Zr2PtPdAl2 (P-6m2), neutral Pt vacancy, 36-atom cell, from the pure elements
functional: GGA-PBEsol
formation enthalpy: 3.29 eV

Mg3Au2Zn2 (Cmmm), neutral Au-on-Zn antisite, 28-atom cell, from the pure elements
functional: PET-OMat-S (machine-learned potential)
formation enthalpy: -0.78 eV

Zr3CuAl3Ge2 (P-62m), neutral Ge vacancy, 27-atom cell, from the pure elements
functional: LDA
remark: doubtful: it includes the strain energy of another functional's geometry
formation enthalpy: 3.25 eV

Ru6CoCuAl8 (P4/mmm), neutral Ru-site vacancy (site 4 of 4), 32 atoms per supercell, pure elements as reference
functional: r²SCAN
formation enthalpy: 1.29 eV

Pt2SSe (P-4m2), neutral S-site vacancy, 32 atoms per supercell, pure elements as reference
functional: HSE06
remark: doubtful: it includes the strain energy of another functional's geometry
formation enthalpy: 4.08 eV

Sr2PdCuAs2 (P-6m2), neutral Pd-on-Cu antisite, 24-atom cell, from the pure elements
functional: GGA-PBEsol
remark: doubtful
formation enthalpy: -0.39 eV

Ba2MnPt3Sn4 (P-4m2), neutral Sn vacancy (site 1 of 3), 30-atom cell, from the pure elements
functional: LDA
remark: doubtful: it includes the strain energy of another functional's geometry
formation enthalpy: 2.70 eV

BaSrSiO4 (P2_1/m), neutral O-site vacancy (site 1 of 3), 28 atoms per supercell, pure elements as reference
functional: r²SCAN
formation enthalpy: 6.13 eV

Sc2VInN (P4/mmm), neutral In-site vacancy, 30 atoms per supercell, pure elements as reference
functional: HSE06
remark: doubtful: it includes the strain energy of another functional's geometry
formation enthalpy: 2.78 eV

Mg3YPd4 (P4/mmm), neutral Y-site vacancy, 32 atoms per supercell, pure elements as reference
functional: mBEEF
remark: doubtful: it includes the strain energy of another functional's geometry
formation enthalpy: 3.16 eV

Na2Te3Mo3O16 (C2), neutral O-site vacancy (site 1 of 8), 24 atoms per supercell, pure elements as reference
functional: HSE06
formation enthalpy: 2.85 eV

ScPtPd2 (P4/mmm), neutral Pd-site vacancy, 32 atoms per supercell, pure elements as reference
functional: HSE06
remark: doubtful: it includes the strain energy of another functional's geometry
formation enthalpy: 1.94 eV

CaMgGe (P4/nmm), neutral Mg vacancy, 48-atom cell, from the pure elements
functional: MS0
remark: doubtful: it includes the strain energy of another functional's geometry
formation enthalpy: 1.52 eV

Hf8CN5 (Cm), neutral O interstitial, 28 atoms per supercell, pure elements as reference
functional: MS-B86bl
remark: doubtful: it includes the strain energy of another functional's geometry
formation enthalpy: -4.65 eV

Lu5Ga3O (Fmmm), neutral Lu-site vacancy (4-fold site), 36 atoms per supercell, pure elements as reference
functional: GGA-PBEsol
formation enthalpy: 2.44 eV

MgYPd5P2 (P4/mmm), neutral Pd-site vacancy (14-fold site), 36 atoms per supercell, pure elements as reference
functional: r²SCAN
formation enthalpy: 1.82 eV

Ga2Al3N5 (R3m), neutral N-site vacancy (site 3 of 5), 40 atoms per supercell, pure elements as reference
functional: MACE-MPA-0 (machine-learned potential)
formation enthalpy: 3.61 eV

Ba5Al5P (P-6m2), neutral P-on-Al antisite (6-fold site), 44 atoms per supercell, pure elements as reference
functional: HSE06
remark: doubtful: it includes the strain energy of another functional's geometry
formation enthalpy: -0.24 eV

RhCu5 (R32), neutral Rh-site vacancy, Cu-rich limit, 24-atom supercell
functional: SCAN+rVV10
remark: doubtful: it includes the strain energy of another functional's geometry
formation enthalpy: 1.40 eV

AgRhF4 (C2/c), neutral Ag-site vacancy, 24 atoms per supercell, pure elements as reference
functional: WC
remark: doubtful: it includes the strain energy of another functional's geometry
formation enthalpy: 0.60 eV

ScAl2 (Cmmm), neutral H interstitial, Al-rich limit, 72-atom supercell
functional: LDA
remark: doubtful: it includes the strain energy of another functional's geometry
formation enthalpy: -0.17 eV

BaIrAlO6 (P312), neutral Ar interstitial, 54-atom cell, from the pure elements
functional: vdW-DF3-opt1
remark: doubtful: it includes the strain energy of another functional's geometry
formation enthalpy: 1.64 eV

TiAgAl2 (P4mm), neutral Ag-site vacancy, 32 atoms per supercell, pure elements as reference
functional: r²SCAN
formation enthalpy: 0.91 eV

Sc8FeCu2 (C2/m), neutral Sc interstitial, 33-atom cell, from the pure elements
functional: r²SCAN
formation enthalpy: 2.43 eV